Calculated properties

wurtzite AlN (space group P63mc), Ge on Al's site next to Ge on Al's site, charge -1, spin 1/2, about Cs symmetry, nucleus: Al with 4 N at 1.87 to 1.89 Å, 3.24 Å from the atom with the most spin, mean of 2 alike / DD-PBE0 on HSE06 geometries (remark: this charge is never the stable one) / quadrupole coupling constant CQ(²⁷Al): 1.68 MHz / atomic spin population (Voronoi partitioning): 0.012 electrons